Simulation summary

Task: estimate the PBEsol+SOC result for SrInGaSe₄ in I222 (remark: doubtful: it includes the strain energy of another functional's geometry).
Answer: ΔH_mix relative to SrIn₂Se₄ (I422) and SrGa₂Se₄ (I422) 2.707 meV atom⁻¹